First-principles data

We ran DFT (PBEsol) on Zn3GaN4 (P-43m) and found that its bulk modulus is 156 GPa.
When Mg<sub>3</sub>Zn<sub>2</sub>O<sub>5</sub> (No. 12) (-1.5% biaxial strain in the (010) plane) is calculated with DFT (PBEsol), the lowest optical phonon at the zone centre (negative if imaginary) is 139.2 cm⁻¹.
We ran HSE06+D3(BJ) on HfSnS2Te2 (P3m1) (+3% uniaxial strain along [11-20]) and found that its calculated band gap is 0.00 eV.
When SrSc<sub>2</sub>S<sub>2</sub>Se<sub>2</sub> (No. 66) is calculated with r2SCAN meta-GGA, the volume is 27.8 Å³/atom.
When W2Ru3Cu3 (Amm2) is calculated with r2SCAN meta-GGA, the energy of formation is 0.15 eV/atom.
When ScZrRuPt (No. 216) (+2% biaxial strain in the (001) plane) is calculated with DFT (PBEsol) (remark: doubtful), the energy relative to the unstrained cell is 0.439 meV/atom.
When Sr<sub>2</sub>Ru<sub>4</sub>Ge<sub>2</sub>AsP (No. 38) (+2% biaxial strain in the (100) plane) is calculated with AM05 (remark: doubtful), the density of states within about 0.2 eV of the Fermi level is 0.452 states/eV per atom.
When K<sub>2</sub>GeSnBi<sub>2</sub> (No. 156) is calculated with optB86b-vdW, the energy of formation is -0.25 eV/atom.
When LiAgLuBiTe4 (P2/m) is calculated with DFT (PBEsol), the shear modulus (Hill average) is 20.91 GPa, the Young's modulus (Hill average) is 54.71 GPa, the highest zone-centre vibration of the computed cell is 196.7 cm⁻¹, the energy of mixing from Li2LuBiTe4 and Ag2LuBiTe4 in the P2/m structure is -14.33 meV/atom, the Poisson's ratio (Hill average) is 0.308 and the longitudinal speed of sound in a polycrystal is 3.158 km/s.
We ran DFT (PBEsol) on BeOsSi (No. 107) and found that its long-wavelength refractive index (mean over directions) is 3.977.
When LaLuScAu<sub>3</sub> (No. 139) is calculated with HSE06 hybrid DFT, the calculated band gap is 0.00 eV.
When HgSnF<sub>6</sub> (No. 148) is calculated with r2SCAN meta-GGA, the static permittivity is 7.0.